{"compound": "polar o-Hf0.5Zr0.5O2 with 3.12% of the cations replaced by Ca and 1.56% of the O sites left vacant as compensation", "system": "clamped to the polar phase's (111) plane at -2% biaxial strain, in its own lowest orientation, one quasi-random Zr16Hf15CaO63 cell", "method": "PBEsol", "remark": "not checked against measurements", "calculated band gap (counting any defect levels) [eV]": 3.6}
{"compound": "Y–Ge co-doped polar o-phase Hf0.5Zr0.5O2 (Pca2_1) with Y on 6.25% and Ge on 3.12% of cation sites, compensated by vacancies on 1.56% of O sites", "system": "stress-free, one quasi-random Zr15Hf14Y2GeO63 cell, uniform polarization reversal through the tetragonal structure", "method": "HSE06 on r2SCAN+rVV10 geometries", "calculated band gap (at the transition state) [eV]": 5.2}